Computed values

formula  system  method  remark  result
anatase modification of TiO₂  (112) film at -0.5% biaxial strain, space group C2/c, the ideal anatase cell's axes a ≤ b, single domain at 0 K and fixed strain  r2SCAN+rVV10 with PBEsol's Born charges and ε∞  this method missed its lab check  secant permittivity along the film normal between ±1 MV/cm 51.2; induced polarization along the film normal at E = 1 MV/cm 4.44 μC/cm2; capacitive energy density at 1 MV/cm (E ⊥ film plane) 2.22 J/cm³
rutile-structured TiO₂  (111) film clamped to the lattice of SnO2, space group Cc, the ideal rutile cell's axes a ≤ b, single domain at 0 K and fixed strain  DFT-PBEsol  the same calculation in r2SCAN+rVV10 missed its lab check; the cell is polar, so this may be a frozen ferroelectric's response; undoped rutile TiO2 comes out much too soft  secant permittivity along the film normal between ±1 MV/cm 118; field-induced polarization perpendicular to the film at 1 MV/cm, for the stiffer field polarity 8.61 μC/cm2; ESD (1 MV/cm, field normal to film, stiffer sense) 4.09 J/cm³